Computed values

r2SCAN gives HfNb₁₄Ta in Cmmm, No. 65 an ε″ (interband, 0.5 eV) of 105, an ε″ (interband, 0.75 eV) of 36, an ε″ (interband, 1 eV) of 18, an ε″ (interband, 1.25 eV) of 16, an ε″ (interband, 1.5 eV) of 15 and an ε″ (interband, 2 eV) of 14.